Computed values

With r²SCAN, we obtain for Li2CdSnS4 in Pmn21 a root-mean-square displacement of Li along one axis at 298 K of 0.149 Å, a root-mean-square displacement of Cd along one axis at 298 K of 0.134 Å, a root-mean-square displacement of Sn along one axis at 298 K of 0.109 Å and a root-mean-square displacement of S along one axis at 298 K of 0.121 Å.

With r²SCAN, we obtain for ZnCd₅O₆ in C2/m, monoclinic a formation enthalpy of -1.28 eV per atom.

Calculations on Rh₂ZnSe₄ in Fd3̄m, cubic with HSE06 + SOC yield a ratio of electrical conductivity to relaxation time at 600 K without doping of 0.00028 ×10¹⁸ per Ω m s and a ratio of electrical conductivity to relaxation time at 900 K without doping of 0.019 ×10¹⁸ per Ω m s.

Calculations on Au₃AsS₃ in R3c, rhombohedral with r²SCAN yield a root-mean-square displacement of Au along one axis at 298 K of 0.150 Å, a root-mean-square displacement of As along one axis at 298 K of 0.128 Å and a root-mean-square displacement of S along one axis at 298 K of 0.136 Å.

With HSE, we obtain for SnGe₂O₆ in C2/c, monoclinic a high-frequency dielectric constant of 3.15, a refractive index (RI) of 1.77, a Δn of 0.008, a below-gap reflectance of 0.078 and an αe of 11.9 Å³ per formula unit.

With r²SCAN, we obtain for BaMg2Al2N4 in Cm (at 600 K) a κph ∥ a of 5.4 W m-1 K-1, a lattice contribution to the b-axis thermal conductivity of 8.0 W m-1 K-1 and a lattice thermal conductivity κl in the c direction of 4.9 W m-1 K-1.

With r²SCAN, we obtain for Ta₃AgO₈ in Ibam, orthorhombic (at 300 kelvin) a κph ∥ a of 3.5 W m-1 K-1, a lattice contribution to the b-axis thermal conductivity of 2.7 W m-1 K-1 and a lattice thermal conductivity κl in the c direction of 2.8 W m-1 K-1.

Calculations on Ti₃Sc₄O₁₂ in P1̄, triclinic with r²SCAN yield an energy above the ground-state hull of 11 meV per atom, a crystal binding energy relative to isolated atoms of 6.98 eV per atom and a mass per unit volume of 4.20 g/cm3.